Computed values

According to r²SCAN+rVV10, K2YBiSe4 (space group P2/m) has an energy to release solid Se of 1.08 eV per Se atom and a weight loss as selenium in the first decomposition step of 11.4 %.
At the r²SCAN+rVV10 level, CsInSe2 (space group I4/mcm) (remark: the crystal is unstable) shows an energy to release solid Se of 1.32 eV per Se atom.
At the r²SCAN+rVV10 level, ThCuKSe3 (space group Cmcm) shows an energy to release solid Se of 1.14 eV per Se atom and a weight loss as selenium in the first decomposition step of 6.9 %.
According to r²SCAN+rVV10, HgBaSe2 (space group Pmc21) has an energy to release solid Se of 0.63 eV per Se atom and a weight loss as selenium in the first decomposition step of 8.0 %.
According to r²SCAN+rVV10, tetragonal thallium indium selenide has an energy to release solid Se of 1.33 eV per Se atom and a weight loss as selenium in the first decomposition step of 33.1 %.
At the r2SCAN meta-GGA level, HfCuCsSe3 (space group Cmcm) shows an energy to release solid Se of 1.16 eV per Se atom and a weight loss as selenium in the first decomposition step of 3.9 %.
At the DFT (PBE) level, CuYBaSe3 (space group Cmcm) (species: Se, start: crystal) shows an energy to release solid Se of 1.03 eV per Se atom and a weight loss as selenium in the first decomposition step of 7.5 %.
At the r²SCAN+rVV10 level, Al4BiSe5 (space group P1) (remark: the crystal is unstable) shows an energy to release solid Se of 1.49 eV per Se atom.
At the r2SCAN meta-GGA level, TiCu2K2Se4 (space group P42/mcm) shows an energy to release solid Se of 1.29 eV per Se atom and a weight loss as selenium in the first decomposition step of 17.7 %.
At the r2SCAN meta-GGA level, ScNaSe2 (space group Fd-3m) (remark: the crystal is unstable) shows an energy to release solid Se of 3.49 eV per Se atom.